Simulation summary

Sc3RhAl3Si2 (space group P-62m, No. 189); DFT (PBEsol); formation energy -0.88 eV per atom
Ruddlesden-Popper Sr3Fe2O6(101) surface, film thickness 11.2 Å; rigid-ion Morse (force field) (remark: not the ground state); surface energy per unit area 1.13 J/m^2
Rb2CoSe2 (space group Ibam), neutral Co interstitial, 30-atom cell; HISS (remark: not the ground state); theoretical largest spacing between adjacent energy levels near the Fermi level 2.568 eV; theoretical energy gap between occupied and unoccupied states 2.568 eV; net magnetic moment of the simulation cell (spin only) 19 Bohr magnetons; largest local magnetic moment (spin contribution) 2.642 Bohr magnetons
Ga2AlN2As (space group Imm2, No. 44); DFT (r2SCAN); volume 14.3 Å³/atom
VAu7Cu8 (space group Fmmm, No. 69), small pair separation; DFT (r2SCAN) (remark: doubtful); pairwise interaction energy ΔE_int (positive = repulsive) 0.595 eV
ordered BaSn0.75Ge2.25 (space group Cm, No. 8); DFT (PBEsol); longitudinal sound velocity vl (polycrystalline) 3.692 km/s; transverse wave speed cT in a polycrystalline solid 2.169 km/s; Debye temperature from elastic constants 244.2 K
Bi2Ge3O9 (space group P63/m, No. 176), point defect W_Ge, on 1 of 6 sublattice sites; OFR2; theoretical largest spacing between adjacent energy levels near the Fermi level 1.920 eV; theoretical energy gap between occupied and unoccupied states 1.920 eV
Cu2CdO4 (space group I41/a, No. 88), point defect Hg_Cd, on 1 of 4 sublattice sites; OFR2 (remark: doubtful: it includes the strain energy of another functional's geometry); substitution energy E_sub 1.94 eV